DFT results

1. glassy In₂O₃, In atom (bonded to 5 O; 3.79 Å from the defect) at interstitial H (charge -1; as H on metal; nearest metals In at 1.9 Å, In at 2.0 Å, In at 2.8 Å, In at 2.8 Å and In at 3.3 Å): r2SCAN (remark: such values missed their lab check, which had only other elements; a learned potential made the glass; usually not the lowest form at this charge) ¹¹⁵In quadrupolar coupling constant C_Q 159 MHz, EFG tensor asymmetry 0.63